Sr3Pt (P312), La substituting for Sr, 1 in 18 by OFR2 (remark: doubtful: it includes the strain energy of another functional's geometry) → substitutional energy 0.02 eV
hexagonal Sb2Te (P-3m1), Se substituting for Te (6-fold site), 1 in 12 by rVV10 → substitutional energy -0.22 eV
Cr3Ge (Pm-3n), Al substituting for Cr, 1 in 24 by PET-OMat-S (machine-learned potential) → substitutional energy 0.78 eV
Hf2TiSiO8 (I-4m2), Sb substituting for Ti, 1 in 4 by DFT (PBEsol) → substitutional energy 7.43 eV
TiNb2Mo3 (P4/mmm), tantalum substitutional on niobium, 1 out of 8 by HSE06 hybrid DFT (remark: doubtful: it includes the strain energy of another functional's geometry) → substitutional energy -0.12 eV
ScNbPd6 (P4/mmm), platinum substitutional on palladium (next to 4 Nb and 8 Pd), 1 out of 24 by HSE06 hybrid DFT → substitutional energy -0.46 eV
ε-InSe (P-6m2), Cu substituting for In (site 2 of 2), 1 in 16 by DFT-LDA (remark: doubtful: it includes the strain energy of another functional's geometry) → substitutional energy 1.39 eV
RhCu2 (P-3m1), silver substitutional on rhodium, 1 out of 9 by r²SCAN+rVV10 → substitutional energy 0.52 eV
Zn2AlTe4 (P-42m), Ni substituting for Zn, 1 in 8 by DFT-LDA → substitutional energy 1.09 eV
VW2Ge3Si3 (I4mm), indium substitutional on germanium (next to 1 Ge, 4 Si, 1 V and 4 W), 1 out of 12 by PET-MAD-S 1.6 (machine-learned potential) → substitutional energy 1.50 eV
auricupride (AuCu3), scandium substitutional on gold, 1 out of 8 by DFT (PBEsol) (remark: doubtful) → substitutional energy -0.31 eV
MnCo2Al (Fm-3m), Sn substituting for Mn, 1 in 8 by BEEF-vdW → substitutional energy 1.00 eV
Hf3Cu4Si4 (C2/m), gallium substitutional on silicon (3-fold site), 1 out of 12 by SG4 (remark: doubtful: it includes the strain energy of another functional's geometry) → substitutional energy 0.47 eV
TaMoN (P4/nmm), scandium substitutional on tantalum, 1 out of 8 by r2SCAN meta-GGA → substitutional energy -1.73 eV
W3MoS2Se6 (Cm), Ta substituting for W (next to 6 Se), 1 in 6 by PET-OMat-S+D3(BJ) (machine-learned potential) → substitutional energy -0.74 eV
LaCuO3 (R-3c), Sc substituting for La, 1 in 8 by HSE06 hybrid DFT (remark: doubtful: it includes the strain energy of another functional's geometry) → substitutional energy 1.30 eV
CuBC4N4 (P-43m), Pt substituting for Cu, 1 in 4 by DFT (PBEsol) → substitutional energy 2.64 eV
magnesium hexafluorotitanate (MgTiF6) (Fm-3m), calcium substitutional on magnesium, 1 out of 8 by DFT (PBEsol) → substitutional energy -0.98 eV
CdSn7O8 (P4mm), gold substitutional on tin (site 1 of 7), 1 out of 14 by PET-OMat-S (machine-learned potential) (remark: doubtful: it includes the strain energy of another functional's geometry) → substitutional energy 1.80 eV
Zr3CN2 (P-6m2), O substituting for N (site 1 of 2), 1 in 12 by HSE06 hybrid DFT → substitutional energy -1.91 eV
CaMgCu (Pbcm), In substituting for Mg, 1 in 8 by DFT-LDA (remark: doubtful: it includes the strain energy of another functional's geometry) → substitutional energy -0.80 eV
2H-tungsten disulfide (P6_3/mmc), selenium substitutional on sulfur, 1 out of 16 by HSE06+D3(BJ) → substitutional energy 0.59 eV
Cd3SSeTe (Cc), bromine substitutional on tellurium, 1 out of 6 by r2SCAN meta-GGA → substitutional energy 0.32 eV
Mg2Zn6S7Se (P3m1), tellurium substitutional on sulfur (site 4 of 7), 1 out of 21 by r2SCAN meta-GGA → substitutional energy 1.16 eV
rhombohedral barium bismuthate (R-3), hafnium substitutional on barium, 1 out of 8 by DFT (PBEsol) → substitutional energy -1.79 eV
MoAl5 (P6_322), ruthenium substitutional on aluminum (site 2 of 3), 1 out of 40 by r2SCAN meta-GGA → substitutional energy 0.24 eV
VPt8 (I4/mmm), lithium substitutional on platinum (next to 10 Pt and 2 V), 1 out of 24 by DFT (PBEsol) → substitutional energy -1.15 eV
BaPd2Sb2 (P4/nmm), lead substitutional on antimony (4-fold site), 1 out of 12 by DFT (PBEsol) (remark: doubtful: it relaxed to a cell whose proportions differ from the given one's by over 8%) → substitutional energy 0.56 eV
RuFeIr6 (P4/mmm), osmium substitutional on iron, 1 out of 4 by OFR2 (remark: doubtful: it includes the strain energy of another functional's geometry) → substitutional energy 0.00 eV
TiSiC2 (P6_3mc), gallium substitutional on silicon, 1 out of 8 by DFT (PBEsol) → substitutional energy 2.19 eV
211 MAX phase Ti2AlC, zinc substitutional on titanium, 1 out of 16 by DFT (PBEsol) → substitutional energy 3.24 eV
In7As4Sb3 (R3), phosphorus substitutional on arsenic (site 2 of 2), 1 out of 8 by DFT-LDA (remark: doubtful: it includes the strain energy of another functional's geometry) → substitutional energy 0.03 eV